PBE predicts that a neutral Al vacancy in a sheet of AlN (32-atom cell) has a vacuum work function of 5.0 eV.